DFT results

Crystal  Symmetry  System  Functional  Remark  Result
monoclinic iron(II) oxide  #15  -  r2SCAN+U  -  total magnetic moment per atom 0.00 μ_B/atom
cubic intermetallic Fe$_{3}$Co$_{4}$Zn  #229  -  r²SCAN  -  shear modulus 96 GPa; Young's modulus of elasticity 247 GPa
trigonal Ca$_{2}$LaHf$_{6}$N$_{9}$ (calcium lanthanum hafnium nitride)  #162  -  r²SCAN  -  volume 12.8 Å3/atom
PaIrSi  F-43m  (100) surface  r²SCAN  -  E$_{surf}$ 1.29 J/m²
hcp In  P63/mmc  -  r2SCAN+rVV10  -  total magnetic moment per atom 0.00 μ_B/atom
K4AgAsSe  R3m  -  G0W0 from r2SCAN (with r2SCAN's spin-orbit coupling added)  -  computed smallest direct gap from G0W0 with spin-orbit coupling 1.71 eV; computed E$_{g}$,dir − E$_{g}$ (G0W0+SOC) 0.00 eV
orthorhombic intermetallic Y$_{5}$Sn$_{4}$  #62  -  PBEsol  -  crystallographic density D$_{x}$ 6.24 g/cm3; E$_{hull}$ (compound itself excluded from the hull) -9 meV atom⁻¹; density of states at the Fermi level 0.60 per eV per atom
CoNiGaSnGe  P3m1  -  r²SCAN  -  crystallographic density D$_{x}$ 8.40 g/cm3; E$_{hull}$ (compound itself excluded from the hull) 142 meV atom⁻¹; cohesive energy per atom 3.94 eV per atom; density of states at the Fermi level 0.32 per eV per atom
NiFe2AsTe2  P63/mmc  -  r²SCAN  the magnetic order is undecided  total magnetic moment per atom 0.11 μ_B/atom
triclinic Bi$_{11}$Ni$_{7}$CoZrEr$_{10}$  #1  (001) slab  r²SCAN  -  r2SCAN energy change on adsorption of CH$_{4}$ without dissociation -0.21 eV
hexagonal YMn3O5  No. 194  -  r²SCAN  -  flatness of the minimum-surface-energy crystal shape 1; ΔE$_{f}$ (5 nm particle) -2.394 eV per atom
Y8Bi5Sn3Te24  Cm  -  r2SCAN+rVV10  -  volume 34.3 Å3/atom
tetragonal LaTiN$_{2}$ (lanthanum titanium nitride)  #129  -  r²SCAN  -  volume 14.4 Å3/atom
hexagonal intermetallic ThMgCu  #189  -  r²SCAN  -  heat of formation -0.10 eV per atom
trigonal CdLaPSe  #164  -  r2SCAN+rVV10  -  heat of formation -1.31 eV per atom
tetragonal intermetallic Fe$_{7}$Co$_{11}$  #123  -  r²SCAN  -  computed electronic band gap 0.00 eV